Calculated properties

a-SiO$_2$ functionalized with OH at 4.1 groups/nm², O atom (in a molecule with no bond to the surface; bonded to C; one of 3 alike) of intact adsorbed tricarbonyl(1,3-cyclohexadiene)ruthenium, coverage 0.69 per nm²
functional: PBEsol ΔSCF on r²SCAN+rVV10 geometries
remark: its lab check passed, but had no case like this; one small patch, and a learned potential made the glass; the surface is metastable, as it has a lower form
O 1s core-electron binding energy (CEBE) from the adsorbate-free substrate's vacuum level on a scale anchored to one measured line: 538.69 eV
O 1s chemical shift referenced to the substrate's own O 1s line: 0.53 eV